Q: What does r²SCAN+rVV10 give for a (01-12)-oriented rhombohedral MgZr(BO3)2 surface in R-3, No. 148 (remark: about 0.7 eV less on a face of like energy)?
A: The semilocal electron affinity is 3.41 eV and the semilocal ionisation energy is 8.25 eV.

Q: What does r²SCAN+rVV10 give for the (0001) facet of trigonal ZnTc2O8 (zinc pertechnetate) in P-3m1, No. 164?
A: The semilocal electron affinity is 5.52 eV and the semilocal ionisation energy is 9.04 eV.

Q: What does DFT (r2SCAN) give for a (100)-oriented monoclinic BiScO4 surface in P2/c, No. 13 (remark: about 1.4 eV more on a face of like energy)?
A: The semilocal electron affinity is 4.06 eV and the semilocal ionisation energy is 5.62 eV.

Q: What does r²SCAN+rVV10 give for the (011) surface of SrPbGeO4 in P212121 (remark: about 0.7 eV more on a face of like energy)?
A: The semilocal electron affinity is 2.03 eV and the semilocal ionisation energy is 5.99 eV.

Q: What does r²SCAN+rVV10 give for a (110)-oriented cubic Zn3BeTe4 surface in P-43m, No. 215?
A: The semilocal electron affinity is 3.11 eV and the semilocal ionisation energy is 5.37 eV.

Q: What does r²SCAN+U+rVV10 give for a (100)-oriented orthorhombic bismuth chromite surface (remark: about 0.8 eV less on a face of like energy)?
A: The semilocal electron affinity is 2.83 eV and the semilocal ionisation energy is 5.25 eV.

Task: estimate the r²SCAN+rVV10 result for a (010)-oriented orthorhombic CsLaCdTe3 surface in Cmcm, No. 63.
Answer: semilocal electron affinity 1.35 eV and semilocal ionisation energy 3.29 eV

Q: What does r²SCAN+rVV10 give for the (001) facet of tetragonal CaWO4 (calcium wolframate) in I4_1/a, No. 88?
A: The semilocal electron affinity is 3.37 eV and the semilocal ionisation energy is 7.92 eV.